Calculations on cyclo-[C(CH₂CH₃)(SiI₃)CHCHCHCH] on Si-terminated NiSi₂(111) with r2SCAN+rVV10//rev-vdW-DF2 (remark: the same calculation in rev-vdW-DF2 missed its lab check) yield an adsorption energy E_ads (negative = bound) of -1.21 eV and a formation energy referenced to gas-phase CH₄, SiH₄, HI and H₂ of 4.66 eV.